First-principles data

One CO2 molecule in amorphous Si4O5N2 (at one cell's lowest site, centred 2.87 Å from the nearest atom of the undisturbed glass, closest contact C to O 2.86 Å) was studied in PBE0-D3(BJ) on r2SCAN+rVV10 geometries (remark: not checked against measurements; a learned potential made the glass; for the intact gas, which may also react with the glass), where its E_sol (vs. free gas, < 0 if bound) equals -0.45 eV.
H in an interstitial position in W (Pm-3n, no. 223) (energetically most favorable site, gaseous H2 as the H reservoir) was studied in r2SCAN+rVV10 on rescaled r2SCAN geometries, where its energy of solution ΔE_sol (ZPE not included) equals 0.50 eV and its heat of solution with the ZPE correction calculated in r2SCAN equals 0.60 eV.
An In-on-Si substitution in WSi2 (I4/mmm, no. 139) (element-rich limits at μ_i = μ_i(pure element) or where a vacancy formation energy reaches zero, other compounds neglected) was studied in DFT-r2SCAN (remark: not checked against measurements; may not be converged with the cell's size), where its E_sol(In), W-rich, μ_In = E_bulk(In) equals 1.87 eV and its E_sol(In), Si-rich, μ_In = E_bulk(In) equals 2.34 eV.
One N2 molecule in organosilica glass (SiCOH) with equimolar CH3 and Si (model composition Si22C22O33H66) (lowest-energy solute site in one amorphous cell, centred 2.29 Å from the nearest atom of the solute-free host, minimum solute–host separation r(N–H) = 2.69 Å) was studied in r2SCAN+rVV10 (remark: not checked against measurements; the glass is a bond-switching model), where its E_sol (vs. free gas, < 0 if bound) equals -0.19 eV and its E_sol(with ZPE) − E_sol(without ZPE) equals 0.02 eV.
an extra Al atom in phosphosilicate glass with one P to eight Si (charge 0, mean over cells' lowest sites) was studied in r2SCAN+rVV10 on r2SCAN geometries (remark: not checked against measurements; the glass is a bond-switching model; charge or spin leaves the guest in some cells), where its solution energy with bulk aluminum as the reference state equals -1.62 eV and its solution energy with a gas-phase Al atom as reference equals -5.36 eV.
Within DFT-r2SCAN, copper interstitial in amorphous Hf2Si2O5N2 (defect charge 0, energetically preferred site of each cell, arithmetic mean over cells) (remark: not checked against measurements; a learned potential made the glass; charge or spin leaves the guest in some cells) is found to have a solution energy with bulk copper as the reference state of 2.00 eV and a solution energy with a gas-phase Cu atom as reference of -1.90 eV.
Within PBEsol on r2SCAN geometries, an extra Na atom in amorphous SiO2 of low density (charge +1, Fermi level at mid-gap, mean over cells' lowest sites) (remark: not checked against measurements; the glass is a bond-switching model) is found to have a solution energy with bulk sodium as the reference state of -1.53 eV and a solution energy with a gas-phase Na atom as reference of -2.68 eV.
A Cu-on-N substitution in Nb4N3 (I4/mmm, no. 139) (energetically preferred site among the inequivalent ones) was studied in RPBE on r2SCAN geometries (remark: not checked against measurements), where its dissolution energy of Cu with bulk Cu and N2 as reference states equals 5.09 eV.
One Ar atom in BSG (Si30B8O72, B:Si = 4:15) (lowest-energy solute site in one amorphous cell, centred 3.39 Å from the nearest atom of the solute-free host, minimum solute–host separation r(Ar–O) = 3.41 Å) was studied in r2SCAN+rVV10 (remark: not checked against measurements; the glass is a bond-switching model), where its E_sol (vs. free gas, < 0 if bound) equals -0.26 eV and its E_sol(with ZPE) − E_sol(without ZPE) equals 0.00 eV.
Within r2SCAN+rVV10 on rescaled r2SCAN geometries, B in an interstitial position in TiSi2 (Fddd, no. 70) (lowest-energy site, B coordinated by 4 Si and 2 Ti, B from B2H6 with H2 as by-product) (remark: not checked against measurements) is found to have an energy of solution ΔE_sol (ZPE not included) of 0.65 eV and a heat of solution with the ZPE correction calculated in r2SCAN of 0.31 eV.
Within HSE06 on r2SCAN geometries, ruthenium interstitial in amorphous GeSe2 (charge +1, Fermi level at the gap centre, ⟨lowest-energy site⟩ averaged over the simulation cells) (remark: not checked against measurements; a learned potential made the glass; the guest binds to a flaw of the glass in some cells; an electronic state is unsure) is found to have a solution energy with a gas-phase Ru atom as reference of -5.64 eV.
Within RPBE on rescaled r2SCAN geometries, O in an interstitial position in Ni2Al3 (P-3m1, no. 164) (most stable site, O next to 4 Al, host Ni displaced off the lattice sites, O taken from O2 gas) (remark: not checked against measurements) is found to have an energy of solution ΔE_sol (ZPE not included) of -2.06 eV and a heat of solution with the ZPE correction calculated in r2SCAN of -2.03 eV.